Calculated properties

- O vacancy with 2 of its neighboring O swapped for 2 N, near the a-HfO$_{2}$/a-In$_{2}$O$_{3}$ interface, 5.4 Å into the amorphous HfO2 from interface 1: HISS (remark: one site in one model; a metastable level in HSE06; involves a charge at which two N have bonded as N2 or its anion; the defect moves or rebonds away from this site; includes a wider rearrangement of the stack; an unsure charge correction; the same calculation in HSE06 missed its lab check) +6/+5 trap level above the valence band edge of amorphous In$_{2}$O$_{3}$ 2.85 eV, +5/+4 trap level above the valence band edge of amorphous In$_{2}$O$_{3}$ 2.44 eV